Simulation summary

Task: estimate the r2SCAN meta-GGA result for iridium dissolved at low concentration in C40 TaSi2 (space group P6422).
Answer: enthalpy of solution of Ir substituting for Si 0.76 eV, Si-site substitutional solution enthalpy of Ir at solute saturation 2.24 eV, relaxation volume of Ir on the Si site 4.9 Å³ and Ir_Si–vacancy binding energy 0.47 eV